DFT results

## Ir2SnSrO6 (C2/m, #12), temperature: 300
hybrid DFT (HSE06) results
lattice thermal conductivity along c at 300 K by the Boltzmann equation in HSE06: 3.92 W/(m K)